r²SCAN+rVV10 gives non-crystalline In2O3-Ga2O3-ZnO-SnO2 (molar ratio 41.1:14:23.3:21.7) (remark: a learned potential made the glass; this method failed its lab check; its conductivities tend to be low) an Allen-Feldman thermal conductivity at 100 K of 0.456 W/mK, an Allen-Feldman thermal conductivity at 150 K of 0.601 W/mK, an Allen-Feldman thermal conductivity at 200 K of 0.700 W/mK, an Allen-Feldman thermal conductivity at 250 K of 0.768 W/mK, an Allen-Feldman thermal conductivity at 400 K of 0.872 W/mK and an Allen-Feldman thermal conductivity at 500 K of 0.903 W/mK.
r²SCAN+D3 predicts that non-crystalline S40.3Ge29Se20.7Si10 (remark: a learned potential made the glass) has a form. energy of -0.332 eV/atom.
r²SCAN+rVV10 gives amorphous Sn77Zn13W10 oxide (remark: a learned potential made the glass) a mass per unit volume of 6.45 g/cm3.
r²SCAN+rVV10 gives non-crystalline Si0.93Ca0.07O1.45N0.32 (remark: a learned potential made the glass) a phonon heat capacity Cv(100 K) in the harmonic approximation of 0.241 J/(g K), a phonon heat capacity Cv(150 K) in the harmonic approximation of 0.390 J/(g K), a phonon heat capacity Cv(200 K) in the harmonic approximation of 0.519 J/(g K), a phonon heat capacity Cv(250 K) in the harmonic approximation of 0.628 J/(g K), a phonon heat capacity Cv(300 K) in the harmonic approximation of 0.720 J/(g K) and a phonon heat capacity Cv(400 K) in the harmonic approximation of 0.861 J/(g K).